## Ga5Al3P5As3 [P1], Zn substituting for Al (next to 1 As, 1 Ga and 2 P), 1 in 6
hybrid DFT (HSE06) results
computed widest gap in the density of states around EF: 0.881 eV
computed energy gap between occupied and unoccupied states: 0.000 eV

## WMo9Ge4Si2 [P1], Sn_Si defect (next to 10 Mo), 1/4 substitution
r2SCAN+SOC results
DOS within ~0.4 eV of EF: 0.615 states/eV per atom

## Ti2Pt2Se5Te3 [P3m1], I substituting for Te (site 2 of 3), 1 in 9
rVV10 results
DOS within ~0.4 eV of EF: 0.599 states/eV per atom
spin polarization near the Fermi level: 5.61 %
net spin magnetisation per cell: 0.404 μB
maximum local spin moment: 0.135 μB

## SrAgCu [I-4m2], (1 0 0) surface plane, 4.3-Å-thick slab
HISS results
computed band gap: 0.00 eV

## Al2BP3 [Imm2], (1 0 0) surface plane, 7.2-Å-thick slab
DFT (LDA) results
electron affinity χ: 4.88 eV

## Zr3Co4Ge2Si2 [Immm], neutral Co_Ge defect, 33-site supercell, all Δμ = 0 relative to the elemental phases
r2SCAN+rVV10 results
E_f: 2.23 eV

## WInO4 [Cmmm], (0 1 0) surface plane, 14.1-Å-thick slab
BEEF-vdW results
remark: doubtful: it includes the strain energy of another functional's geometry
surface energy γ: 0.68 J/m^2

## MgLaZn [P-62m]
DFT-PBEsol results
formation energy from the elements: -0.24 eV atom⁻¹

## Sc6Ag5AuAl6 [P3]
DFT (r2SCAN) results
theoretical density: 5.805 g/cm³
nearest-neighbor distance averaged over all atoms: 2.734 Å
a: 7.419 Å
lattice parameter c: 7.008 Å
mean interatomic distance between gold and its 9 nearest neighbouring atoms: 2.812 Å
mean interatomic distance between silver and its 9 nearest neighbouring atoms: 2.808 Å

## Au3Sb2 [Pbam], (0 1 0) surface plane, 4.2-Å-thick slab
DFT (r2SCAN) results
remark: doubtful
DOS within ~0.2 eV of EF: 0.315 states/eV per atom

## Ta2CuAl5 [P4/mmm], neutral Cu_Ta defect (next to 8 Al and 4 Cu), 32-atom simulation cell
r2SCAN+SOC results
DOS within ~0.4 eV of EF: 0.359 states/eV per atom

## Bi2S3O12 [C2/c], Sb_Bi defect, 1/4 substitution
GW (G₀W₀@HSE06) results
computed widest gap in the density of states around EF: 6.976 eV
computed energy gap between occupied and unoccupied states: 6.976 eV

## RuCoAl2 [P4/mmm]
hybrid DFT (HSE06) results
DOS within ~0.4 eV of EF: 0.232 states/eV per atom

## M-type gadolinium tantalate, Zr_Gd defect, 1/4 substitution
DFT (r2SCAN) results
net spin magnetisation per cell: 20 μB
maximum local spin moment: 6.915 μB

## CsMnVCl6 [P312], (11-20) surface plane, 9.5-Å-thick slab
MACE-MPA-0 (machine-learned potential) results
surface energy γ: 0.18 J/m^2

## fergusonite LaNbO4 [C2/c], P substituting for O (site 2 of 2), 1 in 16
MACE-MPA-0 (machine-learned potential) results
energy of substitution: 6.39 eV

## MoIr4Cu3Al4 [C2], (1 0 0) surface plane, 12.2-Å-thick slab
hybrid DFT (HSE06) results
DOS within ~0.2 eV of EF: 0.357 states/eV per atom

## In4Se3S [P-3m1], neutral V_Se defect (site 1 of 3), 48-atom simulation cell
HSE06+D3(BJ) results
computed widest gap in the density of states around EF: 1.121 eV
computed energy gap between occupied and unoccupied states: 1.121 eV

## CaRuSn, (100) film, about 9 Å thick (on the ordered crystal's own axes), with Sr for the outermost Ca
EV93 results
DOS within ~0.2 eV of EF: 0.741 states/eV per atom

## Mo2Ga2C [P63/mmc], Ni_Ga defect, 1/16 substitution
DFT (r2SCAN) results
DOS within ~0.4 eV of EF: 0.472 states/eV per atom

## Ca5Ag [C2/m]
PBEsol+D3 results
DOS within ~0.2 eV of EF: 1.101 states/eV per atom

## Sr3Au4Cu2 [C2/m]
DFT-PBEsol results
formation energy from the elements: -0.50 eV atom⁻¹

## Y5ZrSb6 [C2/m], (0 1 0) surface plane, 12.8-Å-thick slab
HSEsol results
work function: 3.59 eV

## InGaTe3 [P21/c], (0 0 1) surface plane, 5.5-Å-thick slab
MACE-MPA-0 (machine-learned potential) results
surface energy γ: 0.14 J/m^2

## Y3Zr3TaN8 [R-3m], neutral Y_i defect, 60-atom simulation cell
DFT (r2SCAN) results
remark: doubtful
DOS within ~0.4 eV of EF: 0.155 states/eV per atom

## discandium carbide (Sc2C) [R-3m], (11-20) surface plane, 13.2-Å-thick slab
hybrid DFT (HSE06) results
work function: 2.84 eV

## InPd4Sb3 [Imm2]
DFT (r2SCAN) results
mean atomic volume: 20.4 Å3/atom

## CsTlF2 [C2/m], (0 0 1) surface plane, 5.4-Å-thick slab
DFT (r2SCAN) results
ionization potential: 5.62 eV

## Mg2InBi [Pmmn], (100) surface, 13.3 Å film
vdW-DF3-opt1 results
remark: doubtful: it includes the strain energy of another functional's geometry
surface energy γ: 0.44 J/m^2

## Ti3B4 [C2/m]
r2SCAN-L results
DOS within ~0.4 eV of EF: 0.392 states/eV per atom

## RuRh3, film with its surfaces parallel to the (100) planes, slab thickness of about 8 Å
hybrid DFT (HSE06) results
DOS within ~0.2 eV of EF: 1.167 states/eV per atom

## TiMnO4 [P21/c]
hybrid DFT (HSE06) results
computed widest gap in the density of states around EF: 2.142 eV
computed energy gap between occupied and unoccupied states: 2.142 eV
maximum local spin moment: 2.702 μB